Simulation summary

gaseous CoCp(thf), name: (cyclopentadienyl)(tetrahydrofuran)cobalt by PBE0-D3(BJ)//ωB97X-D3(BJ) (remark: not checked against measurements) → IP_vert 5.48 eV, IP_ad 5.40 eV